{"compound": "In-Zn-O in the amorphous phase (In:Zn at. ratio 1:3)", "system": "Zn atom (bonded to 5 O; 3.18 Å from the defect) at an O vacancy holding one H (charge -1; as H on metal; the missing O was bonded to 1 In and 3 Zn; nearest metals Zn at 1.9 Å, Zn at 2.0 Å, Zn at 2.1 Å, In at 2.2 Å and Zn at 3.1 Å)", "method": "r2SCAN", "remark": "not checked against measurements; a learned potential made the glass; it may ionize in a larger cell; metals trap two of the electrons, and in HSE06 such forms are almost never as stable as charge +1; without the cell's charged background, about 0.2 eV higher per unit of positive charge; with the core hole its sign may differ", "initial-state Zn 1s core-level shift (CLS) from the mean Zn binding energy in the defect-free film [eV]": -0.14, "change in the atom's initial-state Zn 1s binding energy on introducing the defect [eV]": -0.01}
{"compound": "amorphous indium gallium zinc oxide with an atomic ratio of In:Ga:Zn = 1:4:1", "system": "O atom (bonded to 1 In, 1 Ga and 1 Zn at 1.88 to 2.04 Å), pristine structure from quench run 8", "method": "LAK on r2SCAN geometries", "remark": "such values missed their lab check; a learned potential made the glass", "¹⁷O NMR quadrupolar coupling parameter C_Q [MHz]": 5.00}
{"compound": "Si–O bond cleavage in the silicon oxynitride cluster model Si(OH)3-OSi(NH2)3 by HF together with H3O⁺ in aqueous solution", "system": "associative mechanism, 3 additional explicit waters, preformed etchant complex at 1 mol/L", "method": "ωB97M-V/SMD//B3LYP-D4", "remark": "this method missed its lab check", "gas-phase electronic energy term in the Gibbs free energy barrier ΔG‡ at 25 °C [kJ/mol]": -79.0, "continuum solvation contribution to the Gibbs energy of activation at 25 °C [kJ/mol]": 100.5, "zero-point vibrational energy (ZPVE) contribution to the Gibbs energy of activation at 25 °C [kJ/mol]": 7.2, "ΔH‡_thermal (25 °C, excl. ZPE) [kJ/mol]": 0.2, "−TΔS contribution to ΔG‡ at 25 °C [kJ/mol]": 0.9}
{"compound": "alpha-Al2O3", "space_group": "R-3c, #167", "system": "molybdenum interstitial (Mo(i)), charge +2, spin 1, about S6 symmetry, nucleus: O with 4 Al at 1.86 to 1.99 Å, 3.3 Å from the atom with the most spin, mean of 6 alike", "method": "DD-PBE0 on HSE06 geometries", "¹⁷O hyperfine coupling (A_xx + A_yy + A_zz)/3 [MHz]": 0.47, "¹⁷O dipolar hyperfine coupling T (A∥ = a_iso + 2T) [MHz]": -0.23, "oxygen-17 quadrupole coupling constant (QCC) [MHz]": 2.38, "net unpaired spin inside the atomic Voronoi polyhedron [electrons]": 0.001}